DFT results

compound & symmetry & system & functional & strain energy per atom [meV per atom] & direction-averaged in-plane stress σ$_{ip}$ (positive for tension) [GPa] \\
\hline
Sr2Pd4As2SbP & P4mm & +0.8% biaxial strain in the (100) plane & PET-MAD-S 1.6 (machine-learned potential) & 1.236 & 1.199 \\